Simulation summary

crystal	case	method	remark	result
1,2,4-triazole adsorbed on Si(100)-(2×1), with one Cl on each dimer atom	molecular adsorption, coverage 0.85 nm⁻²	r2SCAN+rVV10	not checked against measurements	adsorption energy (negative if bound) -0.28 eV
monoclinic HfO2	Au-on-Hf substitution (Au_Hf), total magnetization (μB): 1 for q = -2, 0 for q = -3	DD-r2SCAN + one-dimensional multiphonon theory with HSE06 coupling	it has rearranged away from the named sites; the carrier changes its orbital on the way; one vibration describes it poorly; such values missed their lab check badly, and real capture can be far faster	direct multiphonon capture cross-section at 300 K (electron capture at charge -2) 1.1e-23 cm²
P21/c monoclinic phase of Hf0.5Zr0.5O2 with Yb dopants at 6.25% of cation sites and charge-neutralizing O vacancies at 1.56% of sites	unstressed, disorder represented by a single Hf15Zr15Yb2O63 quasirandom cell	r2SCAN+rVV10	not checked against measurements	shortest edge of the pseudocubic cell 5.133 Å; middle edge of the pseudocubic cell 5.205 Å; longest edge of the pseudocubic cell 5.296 Å
atomic boron overlayer on the cobalt (0001) surface	supercell area of 0.85 nm²	rev-vdW-DF2	the surface itself rearranges; at best metastable in rev-vdW-DF2; lies above a mixture of thinner and denser layers in rev-vdW-DF2; may be far too high, as forms that rebuild the surface were set aside	work function (11.8 per nm²) 5.29 eV; mean Bader charge per adsorbate (11.8 per nm²) -0.17 e